Computed values

At the rev-vdW-DF2 level, a bilayer of α-In2Se3-type Ga2Se3 (fourfold side down) on α-In2Se3-type Ga2Se3 (fourfold side up) sliding from AcBbA BaAcB to AcBbA CbBaC stacking (stacking sequence read from the bottom up, capital letters denote anions) (remark: not checked against measurements) shows an a (constrained to the monolayer lattice constant aML) of 3.808 Å.